{"formula": "scheelite-type IO4Rb(001) surface", "case": "12.9 Å film", "xc": "MVS", "ionization energy [eV]": 8.2}
{"formula": "bismuth telluride", "case": "sheet", "xc": "HSE06", "ionization energy [eV]": 5.6}
{"formula": "VNICl3", "sg": "P-1", "case": "sheet, 2 layers", "xc": "HLE17", "ionization energy [eV]": 8.2}
{"formula": "ordered Rb0.5Li0.5Cl(100) surface", "sg": "Cmcm, #63", "case": "6.1 Å film", "xc": "LDA", "ionization energy [eV]": 6.0}
{"formula": "Mg3S5SeZn3(010) surface", "sg": "Cm, #8", "case": "11.8 Å film", "xc": "mTASK", "ionization energy [eV]": 6.4}
{"formula": "AsCsH(010) surface", "sg": "C2/m, #12", "case": "14.1 Å film", "xc": "HSE06", "ionization energy [eV]": 2.8}
{"formula": "MgSn3O4 (magnesium tin oxide)", "case": "V(Sn)^{0} defect (site 1 of 2) in a sheet, 32-atom cell", "xc": "SCAN+rVV10", "remark": "doubtful", "ionization energy [eV]": 5.0}
{"formula": "6H-lead iodide", "sg": "P3m1, #156", "case": "sheet, 1 layer", "xc": "rev-vdW-DF2", "ionization energy [eV]": 6.5}
{"formula": "RhAsP", "sg": "P21/c", "case": "(100) surface, 10.9 Å film", "xc": "PBEsol", "ionization energy [eV]": 5.2}
{"formula": "stannite Ag2CdGeSe4(100) surface", "case": "14.7 Å film", "xc": "r2SCAN", "ionization energy [eV]": 6.0}
{"formula": "HoPO4", "case": "(110) film, about 10 Å thick, with S for the outermost O", "xc": "r2SCAN", "ionization energy [eV]": 6.2}
{"formula": "In2AlTe4", "sg": "I-42m", "case": "(101) surface, 11.3 Å film", "xc": "PBEsol", "ionization energy [eV]": 4.7}
{"formula": "Re2SSe3", "sg": "P-1", "case": "sheet, 3 layers", "xc": "optB88-vdW", "ionization energy [eV]": 5.4}
{"formula": "sodium hexafluoroscandate(001) surface", "sg": "P21/c, #14", "case": "16.2 Å film", "xc": "r²SCAN-L", "ionization energy [eV]": 7.4}
{"formula": "SrTcO3", "case": "(110) film, about 10 Å thick (on the ordered crystal's own axes), with Se for the outermost O", "xc": "TASK", "ionization energy [eV]": 4.5}
{"formula": "GeSi2(001) surface", "sg": "Pmna, #53", "case": "8.3 Å film, hydrogen-capped", "xc": "sX-LDA", "ionization energy [eV]": 5.1}
{"formula": "intermetallic LiZrRhPb(110) surface", "sg": "F-43m, #216", "case": "11.5 Å film", "xc": "HISS+SOC", "ionization energy [eV]": 3.2}
{"formula": "SnGeSe4", "sg": "C2/c", "case": "sheet, 2 layers", "xc": "HSE12", "ionization energy [eV]": 6.5}
{"formula": "potassium tantalate(11-20) surface", "sg": "R-3, #148", "case": "8.1 Å film", "xc": "HISS", "ionization energy [eV]": 8.2}
{"formula": "calcium nitride fluoride(001) surface", "sg": "Fd-3m, #227", "case": "4.9 Å film", "xc": "PBEsol", "ionization energy [eV]": 2.8}
{"formula": "ordered Sn0.5Ge0.5Te", "sg": "R3m, #160", "case": "sheet, 1 layer", "xc": "LDA", "remark": "doubtful", "ionization energy [eV]": 5.0}
{"formula": "ordered Hg0.6Zn0.4Te(100) surface", "sg": "C2, #5", "case": "15.0 Å film", "xc": "optB88-vdW", "ionization energy [eV]": 5.3}
{"formula": "ordered Ga0.4Al0.6N(001) surface", "sg": "I4/mmm, #139", "case": "10.3 Å film", "xc": "PBEsol", "ionization energy [eV]": 5.0}
{"formula": "Cl6GeScTl", "case": "(11-20) film, about 10 Å thick (on the ordered crystal's own axes), with Br for the outermost Cl", "xc": "PBEsol", "ionization energy [eV]": 6.6}
{"formula": "RbKCaH4 (rubidium potassium calcium hydride)", "sg": "I4mm, #107", "case": "(100) slab, 8.8 Å film", "xc": "HSE06", "ionization energy [eV]": 4.7}
{"formula": "ZrSnS4", "sg": "P21/m", "case": "sheet, 1 layer", "xc": "LDA", "ionization energy [eV]": 6.7}
{"formula": "ScTeI", "sg": "P3m1", "case": "sheet, 1 layer", "xc": "r²SCAN-L", "remark": "doubtful", "ionization energy [eV]": 5.2}
{"formula": "KLiO", "sg": "Cmce", "case": "(010) surface, 9.5 Å film", "xc": "HSE06", "ionization energy [eV]": 4.6}
{"formula": "KFeAgF6 (potassium iron silver fluoride)", "sg": "C2, #5", "case": "(100) slab, 8.8 Å film", "xc": "r2SCAN", "ionization energy [eV]": 7.7}
{"formula": "WVO4 (tungsten vanadium oxide)", "sg": "I41md, #109", "case": "(110) slab, 9.4 Å film", "xc": "HSE06", "ionization energy [eV]": 5.8}
{"formula": "BiI2O2Y", "case": "Se(I) defect (next to 1 Bi, 4 I, 4 O and 4 Y) in a sheet, 1 in 8", "xc": "HSE06", "remark": "doubtful", "ionization energy [eV]": 6.8}
{"formula": "LiRhSe2", "sg": "P-3m1", "case": "(10-10) surface, 13.0 Å film", "xc": "HSE06", "ionization energy [eV]": 5.9}